Crystal  Symmetry  Case  Theory  Remark  Result  experiment
chalcostibite CuSbS2  Pnma  -  sX-LDA  -  calculated electronic band gap 1.47 eV  optical gap = 1.5 eV (surface oxidised to antimony oxide, optical measurements)
ordered In0.75Al0.25As  R3m  -  GGA-PBEsol  without LO-TO splitting  highest Γ-point phonon frequency 349 cm⁻¹  -
scandium aluminum nitride Sc2AlN3  C2/m  -  mTASK  -  calculated electronic band gap 1.24 eV  -
V3MoSi2  Cmmm  -  PET-OMAD-S (machine-learned potential)  -  VRH shear modulus G 70.60 GPa; polycrystalline Young's modulus (Hill) 189.0 GPa; Poisson's ratio (Hill) 0.339; longitudinal wave velocity of the polycrystalline aggregate 6.710 km s⁻¹; vt (polycrystal) 3.313 km s⁻¹; Debye temperature (elastic) 469.5 K  -
manganese gallium boride Mn2GaB6  R-3m  -  HSE  -  DOS within ~0.2 eV of EF 0.171 states/eV per atom; spin polarisation of the electronic states near the Fermi level 14.17 %; maximum local spin moment 4.069 Bohr magnetons  -
barium magnesium bismuth fluoride BaMgBiF  P4/nmm  -  r²SCAN  without LO-TO splitting  highest Γ-point phonon frequency 271 cm⁻¹  -
barium silver arsenide Ba2AgAs  Fm-3m  using the Sr2AgAs cell parameters  PBEsol+SOC  doubtful: the gap is so narrow that the bands may be crossed or inverted  calculated smallest direct gap 0.259 eV  -
Sc4P3Se  Pm-3m  -  SevenNet-l3i5 (machine-learned potential)  -  frequency of the lowest Γ-point optical mode (negative values denote imaginary frequencies) 111.1 cm⁻¹  -
InAlAsSb  Pmm2  at 1 GPa  GGA-PBEsol  -  calculated smallest direct gap 0.251 eV  -
Na3ClBr2  P-3m1  -  GGA-PBEsol  -  electron effective mass m* 0.33 m₀  -
cesium potassium bismuth oxide CsKBi2O5  P1  -  WC  -  enthalpy of formation -1.25 eV atom⁻¹  -
Mg-Nb-Ni compound MgNb2Ni3  P4/mmm  -  GGA-PBEsol  -  volume 13.7 Å^3/atom  -